DFT results

r2SCAN meta-GGA run on Co5NiO8 (F-43m, cubic) finished: heat of formation = -1.14 eV atom⁻¹